Computed values

formula & space group & case & functional & computed direct gap E$_{g}$,dir [eV] \\
\hline
AlB$_{5}$N$_{6}$ & P3m1 & -2.4% (10$\bar{1}$0) biaxial strain & r2SCAN meta-GGA & 5.414 \\